Simulation summary

When the reaction Ni* + 4 PF3(g) → Ni(PF3)4(g) at the added Ni atom (originally bonded to 3 Ni) on Ni(111) with an adatom (surface unit cell of 1.30 nm²) is calculated with r2SCAN+rVV10 (remark: not checked against measurements), the energy change of the overall reaction per etched atom is -3.97 eV.
When GaN in the flat-layer P6_3/mmc-type hexagonal structure (planarity imposed), with Be on 8.33% and Sn on 8.33% of cation sites (zero stress, one Ga40Be4Sn4N48 special quasirandom structure (SQS)) is calculated with r2SCAN+rVV10, the cell volume per cation is 22.43 Å³ and the c/a ratio is 1.462.
When the band of the bend of CH bonded to two C and Ru (mixed with the C-C stretch of CH bonded to two C and Ru; the 2nd highest in wavenumber of 7 such; 2 modes per cell) at the reacting site after the step RuCp2 → Ru(C5H5)* + C5H5* on Ru(0001), with a quarter layer of O in hcp hollows (2×2) (1.0 nm² cell) is calculated with r2SCAN+rVV10 (remark: such values missed their lab check in r2SCAN+rVV10; the product may have lower forms), the harmonic vibrational frequency of the band's lowest mode is 1377 cm-1 and the ν̃_harm of the band's highest-wavenumber component is 1395 cm-1.
When a C atom (bonded to 2 H and O, and to 2 Mo of the surface) of intact adsorbed HCHO on bare (110)-oriented molybdenum surface (adsorbate coverage of 0.89 per nm²) is calculated with r2SCAN ΔSCF on r2SCAN+rVV10 geometries (remark: not checked against measurements), the ΔBE(C 1s) vs. C bonded to 2 H and O in HCHO(g) (adsorbate-free surface work function added) is -4.76 eV, the initial-state part of the C 1s shift (relative to C bonded to 2 H and O in gaseous HCHO, after adding the adsorbate-free surface's work function) is -0.13 eV and the final-state (screening) part of the C 1s shift (relative to C bonded to 2 H and O in gaseous HCHO, after adding the adsorbate-free surface's work function) is -4.63 eV.
We ran hybrid DFT (HSE06) on C replacing O, plus added H, near the interface of an amorphous SiO2 layer on amorphous InGaZnO4 (1.2 angstroms inside the SiO2 (amorphous) from interface 1) (remark: one site in one model; this method missed its lab check) and found that its E(0/-1) − E_V, with E_V of amorphous InGaZnO4 is 2.55 eV.
When the reaction Al(CH3CH(CH2)CH3)3I* → Al(CH3CH(CH2)CH3)3* + I* on Al/Cu-terminated η2-CuAl(001) (axes b < c < a) is calculated with harmonic transition-state theory on optB88-vdW//rev-vdW-DF2 (remark: the same calculation in rev-vdW-DF2 missed its lab check on barriers), the 200 °C forward rate constant, log10(k/s⁻¹) is 11.2, the 300 °C forward rate constant, log10(k/s⁻¹) is 11.5 and the 400 °C forward rate constant, log10(k/s⁻¹) is 11.7.
We ran BEEF-vdW on rev-vdW-DF2 geometries on an ordered monolayer of the phosphonic acid C10H6F17O3P (R-PO(OH)2 → RPO3H* + ½ H2, R = 1H,1H,2H,2H-perfluorodecyl) on bare WC(0001), ending in W (molecular coverage 2.28 nm⁻², 1 per periodic cell) (remark: not checked against measurements) and found that its monolayer formation energy per molecule from the uncoated substrate and the vapor (negative values favorable) is -2.71 eV and its work function of the bare surface is 5.11 eV.
When an O atom (bonded to 1 In, 1 Ga and 2 Zn; 3.15 Å from the defect) at interstitial H (charge -1; as H on metal; nearest metals Zn at 1.8 Å, Zn at 1.8 Å, Zn at 2.5 Å, Zn at 2.7 Å and In at 3.0 Å) in amorphous phase of In-Ga-Zn-O with 1:1:2 cation stoichiometry is calculated with DFT (r2SCAN) (remark: not checked against measurements; a learned potential made the glass; usually not the lowest form at this charge; without the cell's charged background, about 0.2 eV higher per unit of positive charge; with the core hole its sign may differ), the initial-state O 1s core-level binding energy shift relative to the O average in the defect-free film is 0.26 eV and the O 1s binding energy shift in the initial-state approximation, relative to the same atom without the defect is -0.04 eV.
We ran RPBE on r2SCAN geometries on Hf substituted at the Mo position in non-crystalline MoN (averaged over sites) (remark: not checked against measurements; a learned potential made the glass) and found that its E_sub with μ_Hf and μ_Mo set to the bulk elements is -1.76 eV.
We ran hybrid DFT (HSE06) on the point defect C_Al in ordered Ga0.875Al0.125As (F-43m) (alloy with ordered site occupancies) and found that its shortest C–As separation, defect charge +1 is 2.11 angstrom, its carbon displacement from the lattice site in the +1 charge state is 0.01 angstrom, its shortest C–As separation, defect charge 0 is 2.12 angstrom, its carbon displacement from the lattice site in the 0 charge state is 0.00 angstrom, its shortest C–As separation, defect charge -1 is 1.98 angstrom and its carbon displacement from the lattice site in the -1 charge state is 1.09 angstrom.
We ran hybrid DFT (HSE06) on the point defect Ag_i in ordered Sc0.125Al0.875N (Cm) (ordered alloy, chemical potentials referenced to the elemental phases) (remark: a lower state may be missing; not converged with the cell's size; not checked against measurements) and found that its E_form at the VBM (q = -1) is 12.17 eV.
We ran DFT (r2SCAN) on the (V_As–Be_Ga) defect complex in zinc blende AsGa (F-43m) (charge 0, atom: Be with 3 As at 2.21 Å, part of the defect) (remark: the vacancy's electrons may be shared out unevenly) and found that its Be Bader charge q (ground state) is 1.55 e.
When the point defect Cd_Al in cubic AlP is calculated with hybrid DFT (HSE06) (remark: a further charge may be stable; not checked against measurements), the most positive thermodynamically stable charge state is 0.00 e and the lowest value of q among the stable charge states is -1 e.
When the gas-phase oxidative addition Pt(CH3)2(cod) + Cl2 → Pt(CH3)2(cod)Cl2 (cod: 1,5-cyclooctadiene) is calculated with transition-state theory with Eckart tunneling on r2SCAN-D4//ωB97X-D3(BJ) (remark: the same calculation in ωB97M-V missed its lab check on rates; may be far slower at low pressure), the log10 k_HPL at 100 °C (k in cm³/molecule/s) is -21.6, the log10 k_HPL at 200 °C (k in cm³/molecule/s) is -19.9, the log10 k_HPL at 300 °C (k in cm³/molecule/s) is -18.8 and the log10 k_HPL at 400 °C (k in cm³/molecule/s) is -18.0.
We ran DD-PBE0 on HSE06 geometries on Ga on Zr's site next to Si on Zr's site in monoclinic ZrO2 (P21/c) (charge 0, spin 1/2, about C1 symmetry, nucleus: Ga with 6 O at 1.92 to 2.10 Å, part of the defect, 4.93 Å from the atom with the most spin) (remark: a lower, rearranged state exists) and found that its nuclear quadrupole coupling constant (NQCC) of gallium-69 is 20.6 MHz and its site spin magnetisation (Voronoi-cell integration) is 0.000 electrons.
When the band of the O-H stretch of OH bonded to Si (the higher in wavenumber of 2 such; one mode per cell) at the reacting site after the step O-HfCl3* + Me2NNH2 → O-HfCl2(NHNMe2)* + HCl (earlier: HfCl4 binds at O-H and loses Cl as HCl) on SiO2(101) (α-cristobalite, 4.9 single silanols/nm²) (1.6 nm² supercell) is calculated with rev-vdW-DF2 (remark: not checked against measurements; the product may have lower forms), the absolute IR intensity A per cell (E-field perpendicular to the surface) is 35 km/mol.